Computed values

HSE06 gives gallium(III) telluride (Ga2Te3) (space group Cm, no. 8) a calculated VBM–CBM gap of 0.89 eV. Measurements on Ga2Te3 (sphalerite, F-43m) find a band gap of 1.35 eV (298 K).